When the (151) facet of KBi5Nb4O18 (space group No. 8) is calculated with r2SCAN+rVV10 (remark: from the mean of two unlike faces), the VBM depth below vacuum (semi-local functional) is 6.77 eV and the semi-local DFT electron affinity (EA) is 3.65 eV.

We ran r2SCAN+rVV10 on the (11-20) facet of Cd4BeTe5 (space group No. 160) and found that its VBM depth below vacuum (semi-local functional) is 5.33 eV and its semi-local DFT electron affinity (EA) is 3.95 eV.

We ran r2SCAN+rVV10 on the (102) facet of stannite Cu2CdSiTe4 (against: water) and found that its VBM depth below vacuum (semi-local functional) is 4.92 eV and its semi-local DFT electron affinity (EA) is 4.18 eV.

We ran r2SCAN+rVV10 on the (001) surface of Al2Te2S (space group Pmmn) and found that its VBM depth below vacuum (semi-local functional) is 5.88 eV and its semi-local DFT electron affinity (EA) is 3.83 eV.

We ran r2SCAN+rVV10 on the (110) facet of BiOS (space group No. 64) (remark: about 0.4 eV less on a face of like energy) and found that its VBM depth below vacuum (semi-local functional) is 4.14 eV and its semi-local DFT electron affinity (EA) is 3.51 eV.

We ran r2SCAN on the (0001) surface of GaAl3O6 (space group R-3) (remark: from the mean of two faces 0.5 eV apart) and found that its VBM depth below vacuum (semi-local functional) is 6.83 eV and its semi-local DFT electron affinity (EA) is 1.01 eV.

We ran r2SCAN+rVV10 on the (10-1) facet of Na3Mg2SbS6 (space group No. 12) and found that its VBM depth below vacuum (semi-local functional) is 5.78 eV and its semi-local DFT electron affinity (EA) is 4.36 eV.

When the (001) facet of Ga2GeO5 (space group No. 58) is calculated with r2SCAN+rVV10, the VBM depth below vacuum (semi-local functional) is 7.17 eV and the semi-local DFT electron affinity (EA) is 3.90 eV.

We ran r2SCAN on the (110) facet of BeTe (space group No. 216) and found that its VBM depth below vacuum (semi-local functional) is 5.42 eV and its semi-local DFT electron affinity (EA) is 3.05 eV.

When the (100) facet of Mn2Ge3O8 (space group No. 12) (atoms: as cut) is calculated with r2SCAN+U+rVV10, the VBM depth below vacuum (semi-local functional) is 2.67 eV and the semi-local DFT electron affinity (EA) is 0.41 eV.

We ran r2SCAN+rVV10 on the (001) facet of calcium-ferrite-type CaGa2O4 (space group No. 62) (atoms: as cut) and found that its VBM depth below vacuum (semi-local functional) is 8.35 eV and its semi-local DFT electron affinity (EA) is 4.24 eV.

We ran r2SCAN+U+rVV10 on the (110) facet of Al2TeO6 (space group No. 136) and found that its VBM depth below vacuum (semi-local functional) is 8.46 eV and its semi-local DFT electron affinity (EA) is 5.37 eV.

When the (110) facet of MgGa2GeN4 (space group No. 31) is calculated with r2SCAN+rVV10 (remark: about 0.6 eV more on a face of like energy), the VBM depth below vacuum (semi-local functional) is 5.52 eV and the semi-local DFT electron affinity (EA) is 2.73 eV.

We ran r2SCAN+rVV10 on the (110) facet of GaAs (atoms: as cut, against: water) and found that its VBM depth below vacuum (semi-local functional) is 5.03 eV and its semi-local DFT electron affinity (EA) is 3.99 eV. Experiment gives it an ionisation energy of 5.5 eV (zinc blende, single crystal, (110) face, cleaved in UHV) and an electron affinity of 4.07 eV (single crystal, (110) face, photoelectric threshold minus gap).

We ran r2SCAN+rVV10 on the (110) facet of chalcopyrite MgSnAs2 (against: GaAs) (remark: about 0.3 eV less on a face of like energy) and found that its VBM depth below vacuum (semi-local functional) is 5.34 eV and its semi-local DFT electron affinity (EA) is 4.33 eV.

We ran r2SCAN on the (100) facet of beta-LiGaO2 and found that its VBM depth below vacuum (semi-local functional) is 7.08 eV and its semi-local DFT electron affinity (EA) is 3.10 eV.

We ran r2SCAN+rVV10 on the (114) facet of AgIn3As2S2 (space group No. 115) and found that its VBM depth below vacuum (semi-local functional) is 5.28 eV and its semi-local DFT electron affinity (EA) is 5.00 eV.

When the (110) facet of CuNbO3F (space group No. 2) is calculated with r2SCAN+rVV10 (remark: about 1.1 eV less on a face of like energy), the VBM depth below vacuum (semi-local functional) is 7.70 eV and the semi-local DFT electron affinity (EA) is 6.57 eV.

We ran r2SCAN+rVV10 on the (010) facet of Ga3SiCN3 (space group No. 31) (against: TiO2) and found that its VBM depth below vacuum (semi-local functional) is 5.83 eV and its semi-local DFT electron affinity (EA) is 2.98 eV.

We ran r2SCAN on the (010) facet of monoclinic InTaO4 (against: water) and found that its VBM depth below vacuum (semi-local functional) is 7.25 eV and its semi-local DFT electron affinity (EA) is 2.99 eV.

We ran r2SCAN+rVV10 on the (112) surface of Al2SiTe (space group P-4m2) (remark: about 0.4 eV more on a face of like energy) and found that its VBM depth below vacuum (semi-local functional) is 5.20 eV and its semi-local DFT electron affinity (EA) is 4.63 eV.

When the (001) surface of CuGa5Se8 (space group P-42m) is calculated with r2SCAN+rVV10, the VBM depth below vacuum (semi-local functional) is 5.26 eV and the semi-local DFT electron affinity (EA) is 4.41 eV.

We ran r2SCAN+rVV10 on the (110) facet of HgBeTe2 (space group No. 122) (against: CdTe) and found that its VBM depth below vacuum (semi-local functional) is 5.19 eV and its semi-local DFT electron affinity (EA) is 3.80 eV.

We ran r2SCAN on the (101) facet of Y2ScN3 (space group No. 15) and found that its VBM depth below vacuum (semi-local functional) is 3.41 eV and its semi-local DFT electron affinity (EA) is 2.94 eV.

We ran r2SCAN on the (0001) facet of Y3BiO6 (space group No. 148) (remark: about 0.5 eV more on a face of like energy) and found that its VBM depth below vacuum (semi-local functional) is 3.80 eV and its semi-local DFT electron affinity (EA) is 0.65 eV.

When the (010) facet of ZnBeSi2N4 (space group No. 7) is calculated with r2SCAN+rVV10, the VBM depth below vacuum (semi-local functional) is 6.70 eV and the semi-local DFT electron affinity (EA) is 1.63 eV.

We ran r2SCAN+rVV10 on the (510) facet of CdGa4P4S (space group No. 8) and found that its VBM depth below vacuum (semi-local functional) is 5.65 eV and its semi-local DFT electron affinity (EA) is 3.64 eV.

We ran r2SCAN+rVV10 on the (100) facet of InGaAl2O6 (space group No. 12) and found that its VBM depth below vacuum (semi-local functional) is 6.93 eV and its semi-local DFT electron affinity (EA) is 3.73 eV.

When the (100) facet of Aurivillius-phase SrBi2Ta2O9 (space group No. 36) is calculated with r2SCAN, the VBM depth below vacuum (semi-local functional) is 7.98 eV and the semi-local DFT electron affinity (EA) is 5.03 eV. When SrBi2Ta2O9 (Cmc21) is measured, the electron affinity is 3.4 eV (film, XPS).

When the (102) facet of Cu2BeGeTe4 (space group No. 82) (atoms: as cut) is calculated with r2SCAN+rVV10, the VBM depth below vacuum (semi-local functional) is 4.91 eV and the semi-local DFT electron affinity (EA) is 4.57 eV.

When the (110) facet of chalcopyrite AgGaSe2 (atoms: as cut, against: water) is calculated with r2SCAN+rVV10, the VBM depth below vacuum (semi-local functional) is 5.40 eV and the semi-local DFT electron affinity (EA) is 4.56 eV.

We ran r2SCAN+rVV10 on the (010) facet of AgZnGaS3 (space group No. 8) (atoms: as cut) and found that its VBM depth below vacuum (semi-local functional) is 5.06 eV and its semi-local DFT electron affinity (EA) is 3.78 eV.